First-principles data

A Zn atom (bonded to 4 O; 2.29 Å from the defect) at interstitial H (charge -1; as a hydroxyl; nearest metals Zn at 2.3 Å, Zn at 2.3 Å, Zn at 2.4 Å, Zn at 2.6 Å and Zn at 2.9 Å) in amorphous oxide of Ga and Zn in the atomic ratio 1:5 was studied in LAK on r2SCAN geometries (remark: such values missed their lab check; a learned potential made the glass; it may ionize in a larger cell; metals trap two of the electrons, and in HSE06 such forms are almost never as stable as charge +1; includes a lasting rearrangement of the glass), where its ⁶⁷Zn quadrupolar coupling constant C_Q equals -16.6 MHz.
A Zn atom (bonded to 4 O; 3.02 Å from the defect) at an O vacancy holding one H (charge +1; as H on metal; the missing O was bonded to 3 Ga; nearest metals Ga at 1.8 Å, Ga at 1.9 Å, Ga at 2.5 Å, Zn at 3.4 Å and Zn at 3.6 Å) in amorphous oxide of Ga and Zn in the atomic ratio 1:2 was studied in r²SCAN (remark: such values missed their lab check; a learned potential made the glass; includes a lasting rearrangement of the glass), where its ⁶⁷Zn quadrupolar coupling constant C_Q equals 11.4 MHz and its η (EFG) equals 0.86.
Within HSE06 on r2SCAN geometries, a Zn atom (bonded to 4 O; 3.12 Å from the defect) at an O vacancy (charge 0; the missing O was bonded to 4 Zn; nearest metals Zn at 1.4 Å, Zn at 1.6 Å, Zn at 1.7 Å, Zn at 2.3 Å and Zn at 3.1 Å) in amorphous In-Zn oxide (In:Zn = 1:2) (remark: such values missed their lab check; a learned potential made the glass; the sign means little, as η is near 1) is found to have a ⁶⁷Zn quadrupolar coupling constant C_Q of -13.7 MHz.
Within r²SCAN, a Zn atom (bonded to 4 O at 1.96 to 2.02 Å) in amorphous mixed oxide of indium, gallium and zinc in the atomic proportions 1:3:6 (defect-free, quenched sample 5) (remark: such values missed their lab check; a learned potential made the glass) is found to have a ⁶⁷Zn quadrupolar coupling constant C_Q of 5.8 MHz and a η (EFG) of 0.35.
A Zn atom (bonded to 4 O at 1.90 to 2.10 Å) in amorphous oxide of In and Zn in the atomic ratio 1:5 (defect-free, quenched sample 6) was studied in r²SCAN (remark: such values missed their lab check; a learned potential made the glass), where its ⁶⁷Zn quadrupolar coupling constant C_Q equals -24.3 MHz and its η (EFG) equals 0.89.